Computed values

Q: What does sX-LDA give for Ga3LiCa (I-4m2) (-4.5% strain applied along the [100] axis)?
A: The theoretical band gap is 0.0 eV.

Task: estimate the DFT-PBEsol result for VRbS2 (R-3m).
Answer: theoretical band gap 0.0 eV

Task: estimate the DFT-HSE06 result for Y4C3 (I-43d) (pressurized to 3 GPa).
Answer: theoretical band gap 1.0 eV

Task: estimate the DFT-r2SCAN result for Cd4SnSe4Te (R3m).
Answer: theoretical band gap 0.0 eV

Task: estimate the DFT-HSE06 result for Al5N2PAs2 (R3m) (R3m ordering, 20% unlike pairs).
Answer: theoretical band gap 0.0 eV

Task: estimate the r2SCAN+SOC result for NiAg2 (P-3m1) (with the lattice vectors of Pt2Ni).
Answer: theoretical band gap 0.0 eV

Q: What does DFT-r2SCAN give for Zn2N (P4_2/mnm) (with the lattice vectors of Co2N)?
A: The theoretical band gap is 0.0 eV.

Q: What does DFT-HSE06 give for Al3AgCd4 (P4/mmm)?
A: The theoretical band gap is 0.0 eV.

Q: What does DFT-HSE06 give for Rh2V5Ta (P-4m2) ((001) in-plane biaxial strain of +2%, no out-of-plane cell relaxation)?
A: The theoretical band gap is 0.0 eV.

Task: estimate the SCAN0 result for Zn3Cd2MgS6 (P3m1) (biaxially strained by +1% in the (11-20) plane).
Answer: theoretical band gap 3.4 eV

Q: What does LAK give for Y3Se2 (R-3m)?
A: The theoretical band gap is 0.0 eV.

Q: What does DFT (LDA) give for VCuO3 (Im-3) (biaxially strained by +0.8% in the (111) plane)?
A: The theoretical band gap is 0.0 eV.

Task: estimate the DFT-PBEsol result for PbGeSi4N8 (I-4) (+3% shear strain between [100] and [001]).
Answer: theoretical band gap 1.7 eV

Task: estimate the GLLB-SC result for ScZrTaO6 (P42nm).
Answer: theoretical band gap 6.1 eV

Q: What does DFT-HSE06 give for Zn5Hg2S4Se3 (R3m)?
A: The theoretical band gap is 0.9 eV.

Q: What does PBEsol+DMFT give for CrCu2GeSe4 (I-42m) (biaxially strained by -1.5% in the (001) plane)?
A: The theoretical band gap is 0.0 eV.

Q: What does DFT-HSE06 give for FeLaO3 (Imma) (biaxially strained by -0.8% in the (001) plane) (remark: doubtful)?
A: The theoretical band gap is 1.8 eV.

Q: What does r2SCAN+D3(BJ) give for AuCsC2 (P4_2/mmc)?
A: The theoretical band gap is 2.2 eV.

Task: estimate the DFT-HSE06 result for Mo6BaKSe6 (P-6) (with the lattice vectors of KBaMo6Te6).
Answer: theoretical band gap 0.0 eV

Task: estimate the MS0 result for SnGa3Co4 (P4/mmm) (+1.5% strain applied along the [100] axis).
Answer: theoretical band gap 0.0 eV

Task: estimate the DFT-HSE06 result for Ga2AlZn3Hf (P1).
Answer: theoretical band gap 0.0 eV

Task: estimate the DFT (LDA) result for ScLaH2ClI3 (P3m1).
Answer: theoretical band gap 1.6 eV

Q: What does r2SCAN+rVV10 give for C26H18N4Ni (Cmc2_1) (pressurized to 4 GPa)?
A: The theoretical band gap is 1.3 eV.

Task: estimate the optPBE-vdW result for CSe2 (C2/c).
Answer: theoretical band gap 2.0 eV

Q: What does DFT (LDA) give for AgPd5P (P4/mmm)?
A: The theoretical band gap is 0.0 eV.

Q: What does DFT-PBEsol give for Pb3HgTe4 (P-43m)?
A: The theoretical band gap is 0.0 eV.

Task: estimate the optB88-vdW result for WTaCr2N4 (P3m1).
Answer: theoretical band gap 0.0 eV

Q: What does DFT-PBEsol give for SrAg2Se2 (C2/c) (on the lattice of SrAg2Te2)?
A: The theoretical band gap is 0.5 eV.

Q: What does DFT-HSE06 give for HgCu5 (Cmmm)?
A: The theoretical band gap is 0.0 eV.

Task: estimate the DFT-HSE06 result for NaLiZnTe2 (P3m1).
Answer: theoretical band gap 1.8 eV

Q: What does DFT-HSE06 give for MoTi2Te6 (P-6m2)?
A: The theoretical band gap is 0.2 eV.

Q: What does DFT-HSE06 give for MnFe5GeGa (Amm2) (+1% strain applied along the [010] axis)?
A: The theoretical band gap is 0.0 eV.